Computed values

According to r²SCAN on r²SCAN+rVV10 geometries, one H2 molecule in As2Se3 (amorphous) (at the bottleneck in one periodic cell, closest contact 2.46 Å between H of the gas and Se of the glass, opening centred 2.39 Å from the nearest atom of the undisturbed structure) (remark: not checked against measurements; a learned potential made the glass; a lower path may be missing; the top is approximate, as no saddle converged) has a permeation barrier (highest point on the lowest-barrier path through the glass, relative to the free gas) of 0.54 eV and a migration energy Em (deepest site to the peak of the lowest-barrier path across the glass) of 0.57 eV. At the r²SCAN on r²SCAN+rVV10 geometries level, one HF molecule in a-SiOₓ (x = 1.5, Si44O66 model) (at one cell's bottleneck, in a ring of 7 Si and 5 O atoms, centred 2.05 Å from the nearest atom of the undisturbed glass, closest contact H to O 1.43 Å) (remark: not checked against measurements; the glass is a bond-switching model) shows a permeation barrier (highest point on the lowest-barrier path through the glass, relative to the free gas) of 0.33 eV and a migration energy Em (deepest site to the peak of the lowest-barrier path across the glass) of 0.76 eV. According to rev-vdW-DF2 on r²SCAN+rVV10 geometries, one N2 molecule in silicon-rich hydrogenated amorphous silicon nitride (SiN:H) with 13% H (modelled as Si52N56H16) (at one cell's bottleneck, in a ring of 6 Si and 3 N atoms, centred 1.44 Å from the nearest atom of the undisturbed glass, closest contact N to N 2.18 Å) (remark: not checked against measurements; the glass is a bond-switching model; for the intact gas, which may also react with the glass; the gas is partly an ion, which semilocal DFT favours) has a permeation barrier (highest point on the lowest-barrier path through the glass, relative to the free gas) of 4.56 eV and a migration energy Em (deepest site to the peak of the lowest-barrier path across the glass) of 4.21 eV. According to rev-vdW-DF2 on r²SCAN+rVV10 geometries, one H2 molecule in GeSe2 (amorphous) (at one cell's bottleneck, in a ring of 11 Ge and 11 Se atoms, centred 2.54 Å from the nearest atom of the undisturbed glass, closest contact H to Se 2.60 Å) (remark: not checked against measurements; a learned potential made the glass) has a permeation barrier (highest point on the lowest-barrier path through the glass, relative to the free gas) of 0.25 eV and a migration energy Em (deepest site to the peak of the lowest-barrier path across the glass) of 0.37 eV. At the r²SCAN on r²SCAN+rVV10 geometries level, one H2 molecule in Zr2Al2O7 (amorphous) (at the bottleneck in one periodic cell, closest contact 1.61 Å between H of the gas and O of the glass, opening centred 1.3 Å from the nearest atom of the undisturbed structure) (remark: not checked against measurements; a learned potential made the glass; bonds of the glass change; for the intact gas, which may also react with the glass; the gas reacts beyond the saddle) shows a permeation barrier (highest point on the lowest-barrier path through the glass, relative to the free gas) of 2.40 eV and a migration energy Em (deepest site to the peak of the lowest-barrier path across the glass) of 1.70 eV. According to rev-vdW-DF2 on r²SCAN+rVV10 geometries, one H2 molecule in CaMgSi2O6 (amorphous) (at one cell's bottleneck, in a ring of 1 Mg, 4 Si and 5 O atoms, centred 1.88 Å from the nearest atom of the undisturbed glass, closest contact H to Mg 1.98 Å) (remark: not checked against measurements; a learned potential made the glass; bonds of the glass change; a lower path may be missing) has a permeation barrier (highest point on the lowest-barrier path through the glass, relative to the free gas) of 1.17 eV and a migration energy Em (deepest site to the peak of the lowest-barrier path across the glass) of 1.09 eV. At the r²SCAN on r²SCAN+rVV10 geometries level, one Xe atom in a-Si:H (10% H, H12Si108 cell) (at one cell's bottleneck, in a ring of 16 Si atoms, centred 1.33 Å from the nearest atom of the undisturbed glass, closest contact Xe to H 2.43 Å) (remark: not checked against measurements; a learned potential made the glass) shows a permeation barrier (highest point on the lowest-barrier path through the glass, relative to the free gas) of 3.62 eV and a migration energy Em (deepest site to the peak of the lowest-barrier path across the glass) of 2.60 eV. At the r²SCAN on r²SCAN+rVV10 geometries level, one H2O molecule in BSG (Si30B8O72, B:Si = 4:15) (at one cell's bottleneck, in a ring of 6 Si, 2 B and 8 O atoms, centred 2.18 Å from the nearest atom of the undisturbed glass, closest contact H to O 1.62 Å) (remark: not checked against measurements; the glass is a bond-switching model) shows a permeation barrier (highest point on the lowest-barrier path through the glass, relative to the free gas) of 0.55 eV and a migration energy Em (deepest site to the peak of the lowest-barrier path across the glass) of 0.97 eV. According to r²SCAN on r²SCAN+rVV10 geometries, one He atom in GeSe (amorphous) (remark: not checked against measurements; a learned potential made the glass) has a median activation energy of permeability for 5 model cells (peak of the lowest-barrier path across the glass, gas-phase reference) of 0.69 eV and an energy barrier for diffusion along the easiest path through the glass (highest point minus lowest-energy site, median of 5 supercells) of 0.58 eV. At the r²SCAN on r²SCAN+rVV10 geometries level, one Xe atom in amorphous hydrogenated silicon carbonitride (a-SiCN:H) containing 21 at.% hydrogen (Si46N32C26H28 model) (at one cell's bottleneck, in a ring of 10 Si, 6 C and 4 N atoms, centred 1.83 Å from the nearest atom of the undisturbed glass, closest contact Xe to H 2.49 Å) (remark: not checked against measurements; the glass is a bond-switching model) shows a permeation barrier (highest point on the lowest-barrier path through the glass, relative to the free gas) of 2.05 eV. According to PBE0-D3(BJ) on r²SCAN+rVV10 geometries, one N2 molecule in Na2Si2O5 (amorphous) (at one cell's bottleneck, in a ring of 3 Na, 3 Si and 6 O atoms, centred 1.04 Å from the nearest atom of the undisturbed glass, closest contact N to Na 2.43 Å) (remark: not checked against measurements; a learned potential made the glass; bonds of the glass change; a lower path may be missing) has a permeation barrier (highest point on the lowest-barrier path through the glass, relative to the free gas) of 1.58 eV and a migration energy Em (deepest site to the peak of the lowest-barrier path across the glass) of 1.69 eV. At the rev-vdW-DF2 on r²SCAN+rVV10 geometries level, one Kr atom in LaAlO3 (amorphous) (at the bottleneck in one periodic cell, closest contact 2.66 Å between Kr of the gas and O of the glass, opening centred 1.93 Å from the nearest atom of the undisturbed structure) (remark: not checked against measurements; a learned potential made the glass; bonds of the glass change) shows a permeation barrier (highest point on the lowest-barrier path through the glass, relative to the free gas) of 3.19 eV and a migration energy Em (deepest site to the peak of the lowest-barrier path across the glass) of 1.83 eV. At the rev-vdW-DF2 on r²SCAN+rVV10 geometries level, one HF molecule in amorphous Si28B6P4O75 (BPSG, 3 B : 2 P : 14 Si) (at one cell's bottleneck, in a ring of 7 Si, 1 B, 3 P and 11 O atoms, centred 2.33 Å from the nearest atom of the undisturbed glass, closest contact H to O 1.65 Å) (remark: not checked against measurements; the glass is a bond-switching model; for the intact gas, which may also react with the glass) shows a permeation barrier (highest point on the lowest-barrier path through the glass, relative to the free gas) of -0.05 eV and a migration energy Em (deepest site to the peak of the lowest-barrier path across the glass) of 0.73 eV. At the r²SCAN on r²SCAN+rVV10 geometries level, one Cl2 molecule in SiO2 glass with six Si atoms per OH group (represented by Si36O75H6) (at one cell's bottleneck, in a ring of 11 Si and 11 O atoms, centred 2.07 Å from the nearest atom of the undisturbed glass, closest contact Cl to O 2.68 Å) (remark: not checked against measurements; the glass is a bond-switching model; counted from a lower form of the glass; a lower path may be missing) shows a permeation barrier (highest point on the lowest-barrier path through the glass, relative to the free gas) of 2.46 eV and a migration energy Em (deepest site to the peak of the lowest-barrier path across the glass) of 2.35 eV. At the r²SCAN+rVV10 level, one H2O molecule in TiSi2O6 (amorphous) (remark: not checked against measurements; a learned potential made the glass; in some cells one of the path's saddles is unconfirmed, so the barrier may be too low, or a lower path may be missing) shows a median activation energy of permeability for 5 model cells (peak of the lowest-barrier path across the glass, gas-phase reference) of 0.05 eV, a permeation activation energy EP including zero-point energy (highest point of the easiest path across the glass, gas-phase reference, 5-cell median) of 0.16 eV, an energy barrier for diffusion along the easiest path through the glass (highest point minus lowest-energy site, median of 5 supercells) of 1.18 eV and an E_top − E_site for diffusion, ZPE included (highest point of the easiest path through the glass above the lowest-energy site, 5-cell median) of 1.20 eV. At the PBE0-D3(BJ) on r²SCAN+rVV10 geometries level, one He atom in amorphous Sc2O3 (at one cell's bottleneck, in a ring of 4 Sc and 4 O atoms, centred 1.5 Å from the nearest atom of the undisturbed glass, closest contact He to O 2.04 Å) (remark: not checked against measurements; a learned potential made the glass) shows a permeation barrier (highest point on the lowest-barrier path through the glass, relative to the free gas) of 1.34 eV and a migration energy Em (deepest site to the peak of the lowest-barrier path across the glass) of 0.85 eV. According to r²SCAN on r²SCAN+rVV10 geometries, one He atom in MgSiO3 (amorphous) (at one cell's bottleneck, in a ring of 2 Mg, 3 Si and 5 O atoms, centred 1.82 Å from the nearest atom of the undisturbed glass, closest contact He to Mg 1.88 Å) (remark: not checked against measurements; a learned potential made the glass) has a permeation barrier (highest point on the lowest-barrier path through the glass, relative to the free gas) of 0.81 eV and a migration energy Em (deepest site to the peak of the lowest-barrier path across the glass) of 0.79 eV. At the rev-vdW-DF2 on r²SCAN+rVV10 geometries level, one triplet O2 molecule in Ga2O3 (amorphous) (at one cell's bottleneck, in a ring of 6 Ga and 6 O atoms, centred 1.56 Å from the nearest atom of the undisturbed glass, closest contact O to O 2.32 Å) (remark: not checked against measurements; a learned potential made the glass; bonds of the glass change; the search can miss sites where the gas takes an electron or reacts) shows a permeation barrier (highest point on the lowest-barrier path through the glass, relative to the free gas) of 3.16 eV and a migration energy Em (deepest site to the peak of the lowest-barrier path across the glass) of 2.23 eV. At the PBE0-D3(BJ) on r²SCAN+rVV10 geometries level, one He atom in Y2O3 (amorphous) (at one cell's bottleneck, in a ring of 3 Y and 3 O atoms, centred 1.93 Å from the nearest atom of the undisturbed glass, closest contact He to O 2.12 Å) (remark: not checked against measurements; a learned potential made the glass) shows a permeation barrier (highest point on the lowest-barrier path through the glass, relative to the free gas) of 1.37 eV and a migration energy Em (deepest site to the peak of the lowest-barrier path across the glass) of 1.15 eV. According to r²SCAN on r²SCAN+rVV10 geometries, one He atom in MgAl2O4 (amorphous) (at one cell's bottleneck, in a ring of 3 Al, 1 Mg and 4 O atoms, centred 1.67 Å from the nearest atom of the undisturbed glass, closest contact He to Al 2.06 Å) (remark: not checked against measurements; a learned potential made the glass) has a permeation barrier (highest point on the lowest-barrier path through the glass, relative to the free gas) of 1.48 eV and a migration energy Em (deepest site to the peak of the lowest-barrier path across the glass) of 1.24 eV. At the PBE0-D3(BJ) on r²SCAN+rVV10 geometries level, one He atom in a-SiOₓ (x = 1.75, Si40O70 model) (at one cell's bottleneck, in a ring of 7 Si and 7 O atoms, centred 2.07 Å from the nearest atom of the undisturbed glass, closest contact He to O 2.28 Å) (remark: not checked against measurements; the glass is a bond-switching model) shows a permeation barrier (highest point on the lowest-barrier path through the glass, relative to the free gas) of 0.37 eV. According to PBE0-D3(BJ) on r²SCAN+rVV10 geometries, one H2 molecule in amorphous La2Si2O7 (remark: not checked against measurements; a learned potential made the glass; in some cells a lower path may be missing, or the barrier is only a lower bound for its path, or a structure isn't fully relaxed, or the top is approximate, as no saddle converged) has a median activation energy of permeability for 5 model cells (peak of the lowest-barrier path across the glass, gas-phase reference) of 0.88 eV and an energy barrier for diffusion along the easiest path through the glass (highest point minus lowest-energy site, median of 5 supercells) of 1.02 eV.